Simulation summary

When the (011) facet of PBr7 (phosphorus heptabromide) in No. 62 (outermost layer Br, subsurface 2 Br, from the bulk band edges) is calculated with HSE06, the ionization energy is 7.30 eV.
When a random alloy of La2NiPt0.75Ti0.25O6 in P21/c is calculated with r²SCAN+U, the formation energy is -2.66 eV/atom.